H-covered Si(110) with one adatom bound to each topmost Si, etch step (*Si)(*SiH)2SiH + H2O(g) → (*SiH)2SiH(OH) + *SiH (H2O breaking the Si-Si back bond), supercell cross-section 1.25 nm² by HSE06-D3(BJ)//r2SCAN+rVV10 (remark: not checked against measurements) => reactant adsorption energy (negative if bound) -0.13 eV, energy change on forming the product from the separated reactants -0.03 eV